## interstitial S at the asymmetric 70° grain boundary (10 -6 -4 1)/(8 -6 -2 -9) in hcp Ru, site ranked 69 of 76 from the most stable by a learned potential, 0.99 solute atoms per nm²
DFT-PBEsol results
remark: not checked against measurements
segregation energy relative to the most stable bulk Ru site (negative = bound): 0.22 eV